* SiI2 (silicon diiodide) (space group R-3, #148), (40-41) slab: DFT-r2SCAN surface energy 0.02 J/m²
* Mn2Be2Zn9As2Te10 (space group P4_2/nmc, #137): DFT-HSE06 calculated band gap 1.60 eV
* BiSc2O5 (space group P1): the learned potential PET-MAD, at its own relaxed structure and not DFT's volume in a learned potential, at its own relaxed structure 13.02 Å³ per atom, formation energy in a learned potential, at its own relaxed structures -2.751 eV per atom, energy above rivals in a learned potential, at its own relaxed structures 84 meV per atom
* Zr2SnO6 (space group P-1): r2SCAN+rVV10 net moment 0.00 μB per atom